Crystal  Space group  Functional  Remark  Calculated band-gap energy [eV]
RuMo2Te4  P-1  DFT-HSE06  -  0.39
Ta7IrSmK7O24  P1  an optimally tuned hybrid  4f levels left out  2.33
Zr2RbN3  I4/mmm  r2SCANh  -  2.08
zircon-type yttrium chromate(V)  -  DFT-HSE06  -  2.24
Ga16PtNi7S32  Cm  r2SCAN+rVV10  -  0.48
V8O9  P-1  DFT-HSE06  -  1.35
brucite Mg(OH)2  P-3m1  GW (G0W0@r2SCAN)  -  8.37
InKP2  P212121  DFT-HSE06  -  1.76